Relaxed structures from a DFT study of these cases:
- C on O's site with added H near the interface of amorphous Al2O3 on amorphous InGaZn4O7
- C on O's site near the interface of amorphous Al2O3 on amorphous InGaZn4O7

They can include metastable forms and reference structures, such as a clean host or a free molecule. Learned potentials proposed many of the starting structures, and made any amorphous part.

A periodic cell (Al52CGa11HIn11O154Zn44, net moment 1 μB), relaxed in HSE06:
274
Lattice="11 0 0 0 11 0 0 0 25.5228" pbc="T T T"
Al 3.595 1.333 0.009
Zn 0.538 1.342 0.144
Zn 3.52 4.396 0.054
O 8.532 7.74 0.138
O 5.479 3.913 0.162
Al 10.654 4.584 0.322
Zn 5.045 8.607 0.337
Zn 2.16 6.978 0.41
Ga 6.621 0.47 0.465
Zn 10.471 7.913 0.476
O 6.969 9.703 0.537
In 7.511 5.797 0.65
O 3.163 8.834 0.768
Zn 8.604 2.25 1.38
O 2.919 5.592 1.447
O 5.928 7.189 1.388
O 3.943 1.831 1.668
O 10.434 1.537 1.782
O 7.732 3.906 2.018
O 6.842 1.34 2.057
O 10.819 4.45 2.108
O 0.832 7.588 2.128
In 7.713 8.42 2.077
In 5.673 3.167 2.255
Zn 4.411 6.484 2.373
O 8.477 6.513 2.486
Zn 1.292 5.689 2.644
Zn 2.367 8.866 2.625
Zn 10.763 10.861 2.709
O 9.54 9.361 2.798
O 1.708 10.663 3.024
Ga 3.076 0.946 3.052
Zn 0.347 2.748 3.143
O 4.787 4.821 3.328
In 8.966 4.752 3.529
Zn 10.482 7.768 3.643
O 3.776 7.876 3.642
O 6.959 9.617 3.576
Zn 6.34 0.604 3.793
O 2.188 2.422 3.8
O 4.417 10.956 3.814
O 5.496 2.444 4.332
Zn 5.262 8.981 4.368
O 1.852 5.428 4.512
Ga 8.675 10.036 4.477
O 10.34 0.122 4.703
O 10.188 3.258 4.656
In 3.316 3.904 4.729
Zn 5.761 5.713 4.743
O 9.961 6.171 4.84
O 0.932 8.384 4.913
O 7.548 4.915 5.144
Zn 2.541 7.248 5.098
Zn 1.086 10.328 5.168
O 7.764 0.463 5.303
O 6.413 7.335 5.444
O 9.044 8.54 5.435
Zn 4.379 0.543 5.684
Ga 8.229 6.777 5.748
Zn 9.54 1.593 5.773
In 0.184 4.752 5.926
In 6.408 3.251 6.045
O 4.692 4.611 6.122
O 2.52 0.254 6.157
O 5.237 9.799 6.171
O 1.875 3.58 6.67
In 10.755 7.989 6.681
O 3.357 7.79 6.775
Zn 6.745 10.862 6.875
O 5.471 1.548 7.041
Zn 1.599 1.662 6.998
O 8.183 2.536 6.995
Zn 5.345 8.074 7.02
H 8.673 3.407 7.144
O 0.871 6.263 7.374
Zn 2.888 9.636 7.391
O 10.766 1.406 7.541
O 0.877 9.504 7.478
O 9.816 4.383 7.567
C 8.9 7.065 7.639
Zn 4.868 5.149 8
O 6.583 4.269 8.221
Zn 2.528 6.867 8.236
Ga 2.123 3.881 8.504
O 5.612 6.903 8.502
Zn 4.306 1.196 8.561
Zn 7.437 5.984 8.569
O 7.011 10.045 8.567
Zn 0.165 10.819 8.636
Zn 10.213 2.842 8.699
Zn 7.031 2.492 8.784
Zn 10.475 5.779 8.768
O 2.646 2.146 8.894
O 3.936 10.326 8.906
O 3.284 5.136 9.12
In 8.418 8.649 9.058
O 0.616 3.99 9.565
O 9.631 10.201 9.742
O 5.751 1.525 9.914
O 2.51 7.745 9.908
O 8.699 2.267 10.008
Zn 5.811 10.344 10.119
O 1.276 0.013 10.253
O 10.593 6.897 10.343
O 7.595 7.198 10.383
Zn 5.6 7.361 10.388
Ga 8.671 0.48 10.741
In 2.944 9.667 10.666
In 2.178 1.764 10.978
Ga 1.213 7.269 11.081
Zn 3.545 5.144 11.219
O 4.871 8.941 11.259
Ga 5.388 2.453 11.437
Ga 8.368 3.472 11.434
O 6.609 3.87 11.417
Zn 10.876 10.052 11.413
O 7.247 10.649 11.435
Zn 0.454 4.459 11.463
O 3.727 3.223 11.551
O 9.54 4.82 11.719
Zn 9.024 7.03 11.667
O 3.54 0.383 11.819
O 5.005 6.207 11.926
O 1.25 8.841 12.025
O 9.931 0.594 12.056
O 1.795 5.785 12.098
O 0.81 2.709 12.241
O 9.451 8.73 12.615
Zn 6.476 5.336 12.798
O 8.445 2.508 13.027
Zn 4.772 7.907 12.975
Zn 7.791 9.677 13.01
O 5.62 1.639 13.181
Ga 10.262 2.015 13.193
Al 4.126 0.532 13.446
O 8.049 6.274 13.559
Zn 9.7 5.323 13.737
Zn 0.065 8.595 13.665
O 3.051 7.547 13.889
Al 2.051 6.08 14.038
Zn 4.319 3.259 14.102
O 6.408 8.376 14.082
Ga 7.059 2.38 14.223
Zn 1.627 2.671 14.182
O 0.236 6.674 14.193
O 2.748 4.428 14.255
O 4.255 9.978 14.346
O 3.22 1.637 14.358
O 10.486 3.74 14.376
O 6.206 4.081 14.351
O 0.227 1.246 14.478
O 7.237 10.694 14.626
Al 7.604 7.332 14.949
O 1.263 9.628 14.851
Al 2.882 8.918 14.968
Al 5.828 9.783 15.256
Al 0.384 10.985 15.599
O 7.788 1.891 15.842
O 9.088 7.816 15.82
Al 8.136 0.186 16.033
O 4.336 5.697 16.014
O 1.81 6.021 15.966
Al 0.174 6.731 16.029
O 9.719 10.42 15.978
Al 10.752 3.784 16.099
Al 5.895 4.797 16.066
O 4.611 3.253 16.173
Al 2.956 4.449 16.154
O 6.805 6.4 16.183
O 1.483 3.263 16.253
O 5.342 0.17 16.562
O 10.107 5.428 16.568
O 3.189 8.407 16.611
O 6.395 8.913 16.694
O 7.391 4.184 16.985
Al 9.736 8.956 16.978
O 0.904 0.542 17.097
Al 4.844 1.787 17.129
O 0.34 8.194 17.064
O 9.844 2.901 17.248
Al 3.51 6.496 17.415
Al 1.618 2.009 17.537
Al 8.569 5.366 17.545
Al 7.955 2.571 17.562
Al 6.415 7.459 17.777
Al 1.921 8.645 17.85
O 7.734 10.993 17.758
O 3.284 1.535 17.942
O 3.049 4.732 17.93
Al 6.075 10.248 17.991
O 6.168 2.352 18.223
O 5.03 6.539 18.421
O 7.784 6.605 18.54
O 2.417 7.187 18.633
O 9.481 9.422 18.668
O 2.221 10.032 18.847
O 1.09 2.95 18.922
O 8.795 1.899 19.087
Al 10.202 3.077 19.104
O 9.159 4.575 19.096
O 5.94 8.81 19.058
Al 8.937 0.135 19.248
O 5.084 0.143 19.326
Al 3.322 0.345 19.259
Al 2.498 4.194 19.493
Al 5.723 3.101 19.735
O 6.441 4.695 20.049
O 3.927 3.105 20.1
O 1.118 5.294 20.069
Al 8.165 5.626 20.146
Al 5.175 5.929 20.073
O 0.722 8.409 20.134
Al 9.996 8.499 20.064
O 10.66 0.249 20.257
Al 2.014 6.953 20.339
Al 1.168 10.143 20.424
O 9.315 6.995 20.454
O 7.741 10.8 20.549
O 3.554 5.57 20.625
Al 5.015 8.638 20.56
O 2.426 0.422 20.79
Al 6.097 0.346 20.882
O 10.525 3.025 20.935
O 3.293 8.32 20.976
O 5.882 2.071 21.154
O 5.837 7.156 21.173
Al 0.552 4.364 21.425
O 9.507 9.183 21.634
O 5.265 9.982 21.642
Al 10.729 1.424 21.664
Al 4.226 2.626 21.845
O 2.171 3.756 22.032
O 8.355 5.544 22.009
O 1.817 6.628 22.135
Al 9.011 7.291 22.18
Al 8.394 10.476 22.216
O 0.921 10.075 22.357
O 9.212 1.125 22.505
Al 3.261 5.326 22.506
Al 2.322 0.315 22.587
Al 2.962 8.05 22.748
O 3.931 1.141 22.765
O 4.686 4.073 22.808
O 1.044 1.618 22.928
O 6.812 0.315 22.952
O 10.759 4.813 22.954
O 7.611 7.934 22.981
O 4.197 6.808 23.144
Al 5.957 7.209 23.065
Al 8.923 4.586 23.337
O 10.422 7.486 23.25
O 7.523 3.377 23.386
Al 10.596 9.295 23.372
Al 5.037 10.543 23.368
Al 7.868 1.657 23.516
O 3.233 9.828 23.467
Al 0.8 6.354 23.657
Al 1.626 3.272 23.765
O 8.943 9.938 23.878
Al 6.008 4.214 23.994
O 2.249 5.083 24.078
O 5.723 8.853 24.057
O 6.523 5.87 24.184
O 1.925 7.848 24.218
Al 7.681 8.873 24.534
O 2.994 2.736 24.756
O 5.023 0.397 25.049
Al 2.093 9.553 24.99
O 0.371 3.173 25.078
O 9.044 4.733 25.11
O 0.275 9.515 25.078
O 7.989 1.444 25.231
O 2.149 0.312 25.442
O 0.305 6.157 25.42

A periodic cell (Al52CGa11HIn11O154Zn44, charge -1), relaxed in HSE06:
274
Lattice="11 0 0 0 11 0 0 0 25.5228" pbc="T T T"
Al 3.616 1.336 0.004
Zn 0.549 1.344 0.11
Zn 3.556 4.408 0.061
O 8.555 7.719 0.13
O 5.523 3.927 0.163
Al 10.671 4.591 0.332
Zn 5.062 8.599 0.332
Zn 2.169 6.991 0.433
Ga 6.632 0.454 0.472
Zn 10.488 7.929 0.532
O 6.987 9.689 0.524
In 7.507 5.759 0.653
O 3.186 8.852 0.766
Zn 8.621 2.22 1.399
O 2.969 5.607 1.442
O 5.937 7.175 1.357
O 10.457 1.518 1.743
O 3.971 1.818 1.664
O 7.772 3.87 2.037
O 6.844 1.317 2.064
O 10.87 4.446 2.106
O 0.886 7.583 2.149
In 7.731 8.378 2.059
In 5.717 3.163 2.269
Zn 4.453 6.488 2.408
O 8.438 6.458 2.48
Zn 1.345 5.671 2.647
Zn 2.429 8.864 2.637
O 9.584 9.312 2.72
Zn 10.771 10.836 2.654
O 1.727 10.656 2.998
Ga 3.101 0.946 3.054
Zn 0.366 2.72 3.119
O 4.872 4.837 3.328
O 6.987 9.586 3.529
In 8.974 4.743 3.571
Zn 10.525 7.775 3.689
O 3.829 7.892 3.659
Zn 6.302 0.606 3.812
O 2.215 2.416 3.79
O 4.408 10.952 3.852
O 5.507 2.496 4.339
Zn 5.375 8.912 4.419
Ga 8.688 10.026 4.419
O 1.997 5.405 4.481
O 10.341 0.108 4.64
O 10.198 3.212 4.61
In 3.453 3.82 4.734
Zn 5.852 5.63 4.805
O 10.045 6.145 4.809
O 0.979 8.374 4.969
Zn 2.609 7.249 5.118
Zn 1.083 10.325 5.067
O 7.774 0.474 5.173
O 7.638 4.848 5.272
O 9.117 8.517 5.344
O 6.425 7.309 5.441
Zn 4.312 0.364 5.759
Zn 9.473 1.578 5.772
In 0.347 4.74 5.774
Ga 8.228 6.869 5.856
O 2.432 0.148 6.199
In 6.462 3.167 6.154
O 4.755 4.587 6.16
O 5.427 9.801 6.181
O 1.903 3.519 6.631
In 10.769 7.923 6.715
H 8.976 4.333 6.769
O 3.377 7.806 6.811
Zn 6.828 0.114 6.923
Zn 1.574 1.63 7.01
O 5.249 1.561 7.003
Zn 5.354 8.111 7.07
O 7.999 2.098 7.189
O 9.819 4.246 7.234
O 0.928 6.155 7.346
O 10.737 1.322 7.484
Zn 2.766 9.584 7.49
C 8.942 7.008 7.71
O 0.839 9.336 7.711
Zn 4.87 5.109 8.05
O 6.606 4.252 8.288
Zn 2.531 6.841 8.256
Zn 9.871 2.733 8.471
Ga 1.971 3.91 8.475
O 5.604 6.888 8.516
Zn 4.194 1.222 8.58
O 6.997 10.205 8.616
Zn 10.36 5.839 8.671
Zn 7.468 5.974 8.654
Zn 0.108 10.799 8.659
O 2.523 2.182 8.934
Zn 6.977 2.437 8.854
In 8.331 8.693 8.899
O 3.878 10.337 8.918
O 3.229 5.079 9.124
O 0.353 4.034 9.372
O 9.58 10.169 9.765
O 5.633 1.531 9.941
O 2.565 7.714 9.944
O 8.656 2.247 10.057
Zn 5.781 10.385 10.154
O 1.238 0.006 10.275
O 10.668 6.742 10.448
O 7.572 7.294 10.385
Zn 5.584 7.388 10.393
Ga 8.634 0.45 10.749
In 2.914 9.676 10.685
In 2.111 1.767 11.001
Ga 1.26 7.253 11.114
Zn 3.526 5.131 11.222
Zn 0.329 4.543 11.284
O 4.85 8.966 11.277
Zn 10.836 10.022 11.406
Ga 5.325 2.442 11.477
Ga 8.313 3.45 11.455
O 6.553 3.845 11.461
O 7.185 10.721 11.506
O 3.675 3.22 11.617
Zn 9.04 7.069 11.597
O 9.438 4.825 11.74
O 3.485 0.396 11.853
O 4.992 6.209 11.924
O 1.244 8.841 12.033
O 9.903 0.574 12.067
O 1.793 5.75 12.119
O 0.731 2.794 12.175
O 9.435 8.731 12.628
Zn 6.471 5.351 12.803
Zn 4.759 7.906 12.972
Zn 7.774 9.681 13.01
O 8.428 2.506 13.059
O 5.572 1.644 13.232
Ga 10.247 2.022 13.156
Al 4.066 0.548 13.48
O 8.023 6.281 13.591
Zn 9.681 5.333 13.713
Zn 0.052 8.598 13.666
O 3.039 7.551 13.895
Al 2.037 6.08 14.024
Zn 1.585 2.748 14.138
Zn 4.297 3.26 14.103
O 6.377 8.383 14.098
Ga 7.036 2.385 14.24
O 0.232 6.685 14.212
O 2.744 4.443 14.279
O 0.229 1.275 14.445
O 3.153 1.662 14.378
O 10.494 3.772 14.385
O 6.193 4.09 14.366
O 4.227 9.996 14.37
O 7.229 10.69 14.645
O 1.251 9.641 14.851
Al 7.586 7.346 14.959
Al 2.865 8.922 14.972
Al 5.809 9.792 15.259
Al 0.387 0.019 15.575
O 9.054 7.855 15.838
O 7.772 1.897 15.861
Al 8.131 0.194 16.038
O 4.338 5.708 16.027
O 1.817 6.036 15.987
Al 0.184 6.736 16.04
O 9.726 10.452 15.98
Al 10.744 3.808 16.105
Al 5.891 4.806 16.069
O 4.601 3.261 16.185
Al 2.954 4.458 16.164
O 6.81 6.408 16.211
O 1.472 3.29 16.269
O 5.332 0.186 16.573
O 10.1 5.452 16.587
O 3.177 8.418 16.617
O 6.348 8.917 16.704
O 7.383 4.193 16.995
Al 9.74 8.984 16.973
O 0.911 0.559 17.08
Al 4.84 1.8 17.139
O 0.335 8.206 17.068
O 9.841 2.916 17.251
Al 3.496 6.51 17.414
Al 1.616 2.026 17.532
Al 8.551 5.39 17.544
Al 7.955 2.586 17.566
Al 6.406 7.47 17.787
O 7.731 10.981 17.763
O 3.052 4.742 17.942
Al 1.913 8.659 17.855
O 3.28 1.55 17.954
Al 6.066 10.254 17.992
O 6.169 2.357 18.233
O 5.015 6.562 18.432
O 7.769 6.614 18.562
O 2.407 7.199 18.638
O 9.496 9.436 18.671
O 1.088 2.954 18.931
O 2.213 10.046 18.853
O 8.798 1.901 19.085
Al 10.2 3.088 19.105
O 9.15 4.581 19.096
O 5.954 8.824 19.074
Al 8.937 0.139 19.248
O 5.08 0.15 19.333
Al 3.318 0.356 19.266
Al 2.498 4.198 19.499
Al 5.721 3.107 19.742
O 3.926 3.107 20.109
O 6.437 4.7 20.056
O 1.12 5.3 20.078
Al 5.175 5.937 20.074
O 0.728 8.419 20.148
Al 10.003 8.505 20.063
Al 8.166 5.634 20.151
O 10.667 0.26 20.266
Al 2.018 6.961 20.345
Al 1.169 10.153 20.436
O 9.331 6.996 20.452
O 3.557 5.574 20.631
Al 5.023 8.642 20.565
O 7.748 10.808 20.554
O 2.431 0.425 20.804
Al 6.103 0.35 20.884
O 10.524 3.035 20.941
O 3.302 8.322 20.979
O 5.885 2.074 21.158
O 5.844 7.16 21.174
Al 0.555 4.37 21.433
O 9.512 9.186 21.63
O 5.273 9.987 21.644
Al 10.736 1.434 21.671
Al 4.229 2.627 21.851
O 2.176 3.761 22.037
O 8.367 5.549 22.008
O 1.827 6.635 22.142
Al 9.028 7.297 22.178
Al 8.405 10.478 22.22
O 0.925 10.084 22.371
O 9.223 1.127 22.513
Al 3.269 5.331 22.509
Al 2.329 0.318 22.602
O 3.937 1.146 22.775
O 4.694 4.074 22.81
Al 2.975 8.051 22.754
O 1.052 1.627 22.935
O 6.825 0.316 22.952
O 10.766 4.827 22.958
O 7.625 7.939 22.976
O 4.21 6.807 23.145
Al 5.97 7.211 23.063
O 10.438 7.493 23.247
Al 8.934 4.593 23.342
O 7.538 3.376 23.381
Al 10.61 9.296 23.389
Al 5.051 10.537 23.372
Al 7.878 1.656 23.525
O 3.246 9.824 23.463
Al 0.811 6.364 23.67
Al 1.648 3.285 23.774
O 8.958 9.938 23.881
Al 6.025 4.214 23.985
O 5.732 8.849 24.047
O 2.262 5.09 24.082
O 6.545 5.867 24.164
O 1.941 7.85 24.227
Al 7.704 8.861 24.538
O 3.021 2.751 24.763
O 5.038 0.393 25.045
Al 2.11 9.555 24.993
O 0.389 3.186 25.073
O 9.059 4.726 25.113
O 0.291 9.516 25.093
O 7.994 1.44 25.237
O 2.166 0.323 25.404
O 0.314 6.169 25.429

A periodic cell (Al52CGa11HIn11O154Zn44, charge +4, net moment 1 μB), relaxed in HSE06:
274
Lattice="11 0 0 0 11 0 0 0 25.5228" pbc="T T T"
O 2.2 0.242 0.034
Zn 0.518 1.208 0.047
O 5.491 3.775 0.127
Zn 3.543 4.208 0.111
O 8.606 7.77 0.214
Al 10.622 4.508 0.268
Zn 10.59 7.861 0.425
Zn 5.185 8.735 0.446
Ga 6.645 0.459 0.496
In 7.555 5.829 0.605
O 3.273 8.757 0.681
O 7.032 9.699 0.694
O 3.095 5.702 1.239
Zn 8.676 2.198 1.365
O 6.02 7.193 1.387
O 3.997 1.833 1.637
O 10.472 1.452 1.772
O 7.788 3.829 1.986
O 6.867 1.281 2.133
O 10.862 4.399 2.063
Zn 1.313 5.844 2.063
In 5.756 3.149 2.18
O 0.676 7.693 2.226
In 7.818 8.36 2.167
Zn 4.51 6.476 2.336
Zn 2.318 8.783 2.385
O 8.518 6.435 2.487
Zn 10.738 10.821 2.735
Ga 3.079 0.919 2.941
O 1.741 10.591 3.022
Zn 0.434 2.726 3.051
O 4.963 4.822 3.282
O 9.475 9.349 3.276
In 9.05 4.701 3.423
O 3.727 7.882 3.517
O 2.244 2.376 3.777
Zn 10.6 7.728 3.831
O 4.456 10.998 3.816
Zn 6.378 0.671 3.865
O 6.818 8.95 3.9
O 1.989 5.48 4.246
Zn 4.898 9.158 4.311
O 5.396 2.404 4.498
O 10.31 3.36 4.63
In 3.453 3.913 4.588
H 6.976 8.253 4.59
O 10.5 0.358 4.745
Zn 5.943 5.661 4.764
Zn 2.595 7.24 4.923
Ga 9.046 10.167 4.919
O 9.914 6.225 4.971
Zn 1.251 10.417 5.023
O 7.642 4.6 5.091
O 0.967 8.441 5.153
O 7.675 0.336 5.272
Zn 4.326 0.949 5.566
In 0.484 4.861 5.573
O 6.873 7.088 5.74
Zn 9.693 1.845 5.825
O 4.78 4.642 6.043
Ga 8.394 6.078 6.061
O 2.584 0.219 6.234
In 6.519 3.162 6.195
O 5.244 9.61 6.184
O 1.961 3.65 6.551
C 9.594 9.228 6.669
O 3.079 7.87 6.781
Zn 6.664 10.841 6.908
Zn 1.757 1.758 7.035
O 5.458 1.449 7.126
O 8.279 2.366 7.208
In 1.028 7.98 7.249
Zn 6.071 8.128 7.207
O 9.02 8.276 7.232
O 10.694 9.68 7.208
Zn 3.606 9.759 7.204
O 0.734 5.951 7.391
O 10.888 1.621 7.472
O 8.687 5.534 7.77
Zn 4.663 4.869 7.93
O 6.315 4.013 8.307
Ga 1.815 4.155 8.373
O 6.864 9.579 8.432
Zn 9.758 2.891 8.452
O 5.382 6.824 8.545
Zn 3.424 7.078 8.546
Zn 0.017 0.176 8.683
Zn 4.226 1.396 8.673
Zn 10.281 5.85 8.74
Zn 7.025 2.295 8.816
O 2.557 2.404 8.909
Zn 7.151 5.637 8.937
O 3.959 10.462 8.955
O 3.161 5.197 9.096
O 0.135 4.079 9.247
O 1.942 8.133 9.269
In 8.471 8.732 9.499
O 9.581 10.441 9.737
O 5.74 1.443 10.017
O 10.227 7.333 9.988
O 8.62 2.286 10.136
Zn 5.7 10.274 10.064
O 1.198 0.135 10.199
O 7.517 7.042 10.316
Zn 5.577 7.302 10.495
In 2.813 9.757 10.611
Ga 0.937 7.407 10.696
Ga 8.562 0.539 10.874
In 2.166 1.866 10.986
O 4.649 8.849 11.167
O 7.325 10.234 11.206
Zn 0.321 4.428 11.258
Zn 3.41 5.177 11.252
O 6.564 3.989 11.39
O 1.578 5.866 11.432
Ga 5.386 2.533 11.45
Ga 8.322 3.585 11.477
Zn 10.857 10.2 11.459
O 3.715 3.28 11.592
O 9.487 4.973 11.685
O 3.464 0.404 11.78
Zn 8.866 6.931 11.789
O 1.197 8.839 11.819
O 4.907 6.205 11.993
O 0.648 2.738 12.119
O 9.722 0.506 12.271
O 9.443 8.64 12.553
Zn 6.386 5.355 12.896
O 8.391 2.61 13.044
Zn 4.689 7.945 13.007
O 5.642 1.61 13.119
Zn 7.815 9.628 13.057
Ga 10.188 2.053 13.233
Al 4.102 0.578 13.395
O 8.016 6.254 13.621
Zn 0.11 8.505 13.57
Zn 9.723 5.357 13.829
O 2.985 7.596 13.927
Zn 4.239 3.346 14.076
O 6.366 8.363 14.067
O 3.179 1.732 14.227
Ga 6.999 2.379 14.243
Zn 1.551 2.731 14.189
O 2.637 4.496 14.267
O 0.299 6.653 14.278
O 4.23 10.024 14.292
O 0.229 1.269 14.442
O 10.476 3.735 14.396
O 6.111 4.067 14.37
Al 2.115 6.171 14.439
O 7.202 10.684 14.592
O 1.199 9.659 14.717
Al 7.546 7.341 15.015
Al 2.83 9.029 14.961
Al 5.782 9.79 15.26
Al 0.325 10.974 15.544
O 7.742 1.881 15.838
O 9.074 7.78 15.859
O 9.666 10.413 15.943
Al 8.084 0.174 16.026
O 4.238 5.65 16.037
Al 10.72 3.759 16.138
Al 5.84 4.782 16.108
Al 0.09 6.759 16.124
O 4.54 3.213 16.187
O 1.771 6.053 16.195
O 6.698 6.391 16.189
O 1.455 3.228 16.29
Al 2.956 4.32 16.265
O 5.323 0.15 16.557
O 10.063 5.399 16.58
O 3.144 8.543 16.584
O 6.404 8.896 16.678
O 0.894 0.479 17.043
O 7.355 4.167 16.987
Al 9.697 8.983 16.995
O 0.312 8.249 17.074
Al 4.814 1.754 17.16
O 9.804 2.867 17.267
Al 3.442 6.395 17.498
Al 1.569 1.938 17.568
Al 7.918 2.542 17.579
Al 8.542 5.325 17.584
Al 6.368 7.431 17.793
Al 1.912 8.679 17.843
O 7.709 10.99 17.759
O 3.251 1.508 17.962
O 3.044 4.654 18.015
Al 6.061 10.22 17.995
O 6.134 2.344 18.233
O 4.994 6.488 18.446
O 7.746 6.576 18.545
O 2.4 7.213 18.641
O 9.452 9.424 18.69
O 2.191 10.038 18.88
O 1.046 2.887 18.955
O 8.758 1.882 19.118
Al 10.165 3.05 19.139
O 9.137 4.554 19.122
O 5.901 8.773 19.057
O 5.081 0.12 19.331
Al 8.916 0.122 19.268
Al 3.316 0.328 19.289
Al 2.461 4.114 19.567
Al 5.71 3.081 19.76
O 6.42 4.678 20.084
O 1.092 5.271 20.072
Al 5.152 5.904 20.113
Al 9.968 8.494 20.086
O 3.911 3.058 20.156
Al 8.141 5.611 20.167
O 0.692 8.384 20.15
O 10.657 0.23 20.294
Al 1.96 6.938 20.335
Al 1.164 10.117 20.443
O 9.274 6.993 20.477
Al 4.987 8.62 20.573
O 7.739 10.758 20.572
O 3.531 5.548 20.668
O 2.437 0.404 20.822
Al 6.098 0.311 20.885
O 10.485 3.028 20.976
O 3.262 8.306 20.971
O 5.893 2.036 21.172
O 5.763 7.138 21.251
Al 0.499 4.385 21.445
Al 10.713 1.418 21.675
O 9.515 9.159 21.684
O 5.262 9.955 21.659
Al 4.265 2.574 21.88
O 2.102 3.75 22.048
O 8.344 5.52 22.023
O 1.784 6.607 22.153
Al 9.011 7.261 22.215
Al 8.397 10.46 22.243
O 0.983 9.971 22.371
O 9.21 1.106 22.531
Al 3.211 5.289 22.493
Al 2.342 0.271 22.594
Al 2.844 8.106 22.699
O 3.946 1.114 22.831
O 4.656 4.059 22.823
O 6.813 0.29 22.978
O 1.037 1.543 22.951
O 10.748 4.802 23.002
Al 5.946 7.227 23.122
O 7.626 7.879 23.057
Al 8.919 4.536 23.316
O 4.12 6.868 23.298
O 10.402 7.461 23.328
O 7.51 3.349 23.38
Al 10.599 9.276 23.382
Al 5.068 10.514 23.387
Al 7.861 1.635 23.529
O 3.251 9.807 23.492
Al 0.782 6.334 23.729
Al 1.585 3.213 23.751
O 8.95 9.936 23.914
Al 6.006 4.181 23.981
O 2.272 5.073 24.1
O 5.792 8.871 24.126
O 6.445 5.852 24.227
O 1.859 7.852 24.216
Al 7.725 8.858 24.583
O 2.935 2.664 24.756
Al 2.113 9.512 25.004
O 5.057 0.334 25.094
O 0.321 3.08 25.051
O 9.015 4.709 25.088
O 0.287 9.563 25.097
Zn 3.167 6.798 25.169
O 7.987 1.429 25.254
Al 3.622 1.281 25.499
O 0.338 6.074 25.505
